A surface Cu atom (bonded to 9 Cu, and to C of the adsorbate; level with the adsorbate-free surface's top heavy atom) beside intact adsorbed HCHO on bare Cu(111) (coverage 1.14 per nm²) was studied in r²SCAN on r²SCAN+rVV10 geometries, where its net Bader charge of the copper atom in the ground state equals 0.08 e and its Q_Bader of Cu (final state, incl. core-hole charge) equals 0.54 e.